Simulation summary

aqueous-phase Si-C oxidation of Si(OH)F₂-CH₂SiH₃ (cluster model of either SiC or SiCO) by HO₂⁻, stepwise oxidative pathway, 1 M etchant, 3 added explicit waters by B3LYP-D4/C-PCM (remark: this method missed its lab check; B3LYP-D4 and ωB97M-V disagree, so the saddle may be misplaced) => Gibbs energy rise at 25 °C (between the two points that set ωB97M-V's barrier) 88.4 kJ/mol
the aqueous cleavage of the Si-F bond of Si(OH)3-F by OH⁻, 4 further explicit waters, etchant at 1 mol/L, associative path by B3LYP-D4/C-PCM (remark: this method missed its lab check) => Gibbs energy rise at 25 °C (between the two points that set ωB97M-V's barrier) 59.6 kJ/mol
reaction in water of the H₂PO₄⁻ anion with the silicon nitride model compound Si(NH₂)(OH)₂-N(SiH₃)₂ to break the Si–N bond, microsolvated by 3 extra waters, 1 mol/L etchant, associative route by B3LYP-D4/C-PCM (remark: this method missed its lab check; probably overstates the barrier, as another protonated group would leave first; ωB97M-V's Si-N barriers are far below those from measured etch rates) => Gibbs energy rise at 25 °C (between the two points that set ωB97M-V's barrier) 27.4 kJ/mol
the aqueous cleavage of the Si-O bond of Si(C6H5)(OH)2-OSiH3 (a cluster model of a low-k film or a silane's monolayer) by OH⁻, 3 further explicit waters, etchant at 1 mol/L, associative path by B3LYP-D4/C-PCM (remark: this method missed its lab check) => Gibbs energy rise at 25 °C (between the two points that set ωB97M-V's barrier) 57.8 kJ/mol